Computed values

Q: What does DFT (r2SCAN) give for Ca2RbO6At [R-3, No. 148]?
A: The formation energy is -1.78 eV per atom.